crystal; system; functional; remark; result
α-In2Se3-type monolayer Al2Se2Te (Se-Al-Te-Al-Se, bottom to top); fixed-lattice homogeneous switching; HSE06 on r2SCAN+rVV10 geometries; "not checked against measurements; not at this method's own saddle"; polarization switching barrier 58.91 meV per 5-atom cell
an α-In2Se3-type monolayer of In2SSe2 (S-In-Se-In-Se from the bottom); the polar form is the one with its fourfold metal below, uniform polarization reversal at fixed lattice; HSE06 on r2SCAN+rVV10 geometries; "not checked against measurements; rough at this method's coarser settings; not at this method's own saddle"; switching barrier from the polar form 50.61 meV per 5-atom cell
α-In2Se3-type monolayer of GaInSe2Te with Se-Ga-Te-In-Se stacking from the bottom; polar form with its fourfold metal at the bottom, uniform polarization reversal at fixed lattice; HSE06 on r2SCAN+rVV10 geometries; "not checked against measurements; rough, as the gap is nearly or fully closed; not at this method's own saddle"; switching barrier from the polar form 250.35 meV per 5-atom cell